Computed values

Crystal; Space group; Case; Method; Remark; Strain normal to the (001) plane [%]
ZnGaAlS4; No. 82; biaxial ε_∥ = +2.4%, (001) plane; r2SCAN; -; -2.415
TiPt2Al; No. 123; biaxial ε_∥ = -1%, (001) plane; r2SCAN; -; 1.346
BaCa2GaO4F; No. 140; biaxial ε_∥ = -2%, (001) plane; HSE06; -; 0.998
TiNi4Al5; No. 123; biaxial ε_∥ = -2%, (001) plane; r2SCAN; -; 2.422
La2Ir4GeSi3; P-4m2; -3.6% biaxial strain in the (001) plane; r2SCAN; -; 3.894
Mg3Lu4Al; No. 123; biaxial ε_∥ = +2.4%, (001) plane; r2SCAN; -; -2.542
SrMnSb2; P4/nmm; +0.75% biaxial strain in the (001) plane; r2SCAN; -; -0.543
Co2NiGa3; No. 123; biaxial ε_∥ = -0.5%, (001) plane; r2SCAN; -; 0.843
Ni4Cu3; No. 139; biaxial ε_∥ = -1.5%, (001) plane; r2SCAN; -; 1.926
CsRbK2Sr4Bi4; No. 107; biaxial ε_∥ = -1.6%, (001) plane; r2SCAN; -; 1.415
Mn3Fe3Co2Ni2; No. 99; biaxial ε_∥ = -0.75%, (001) plane; PBEsol; doubtful; 0.627
CeFeSi; No. 129; biaxial ε_∥ = +0.75%, (001) plane; PBEsol; -; -0.505
ZrTa2Fe3; No. 123; biaxial ε_∥ = +2.4%, (001) plane; PBEsol; -; -2.548
Pb4MnSe2Te3; No. 107; biaxial ε_∥ = -1.2%, (001) plane; HSE06; not the ground state; 0.220
Sr2Au4AgSn3; P-4m2; -1% biaxial strain in the (001) plane; r2SCAN; -; 1.242
indium(III) nitride; No. 136; biaxial ε_∥ = -0.5%, (001) plane; HSE06; -; 0.417
Sn3Ge3Se5Te; No. 99; biaxial ε_∥ = +0.8%, (001) plane; HSE06; -; -0.104
Pd3Ag2; No. 123; biaxial ε_∥ = -1%, (001) plane; r2SCAN; -; 1.404
UFe2Si2; No. 139; biaxial ε_∥ = +0.75%, (001) plane; PBEsol; -; -0.500
KAlSiO4; No. 82; biaxial ε_∥ = -1%, (001) plane; HSE06; -; 0.849
Sr2Pd4As3; No. 119; biaxial ε_∥ = -1%, (001) plane; r2SCAN; -; 1.013
Co4PtAl5; P4/mmm; -1.6% biaxial strain in the (001) plane; r2SCAN; -; 1.633
WFe2Ni; P4/mmm; -1.6% biaxial strain in the (001) plane; PBEsol; -; 1.933
Ta7Mo; No. 139; biaxial ε_∥ = +1%, (001) plane; r2SCAN; -; -1.187